Computed values

NbSeS (Pm) / r²SCAN+D3(BJ) (remark: doubtful: the cell and its end members may not have kept one structure) / E_mix (ref. NbSe2 and NbS2, both R3m): -2.079 meV per atom
Nb2S3Se (Cm) / PET-MAD-S 1.6 (machine-learned potential) (remark: doubtful: it includes the strain energy of another functional's geometry) / E_mix (ref. NbSe2 and NbS2, both R3m): -2.312 meV per atom
Nb4SSe7 (R3m) / PET-MAD-S 1.6 (machine-learned potential) (remark: doubtful: it includes the strain energy of another functional's geometry) / E_mix (ref. NbSe2 and NbS2, both R3m): -2.294 meV per atom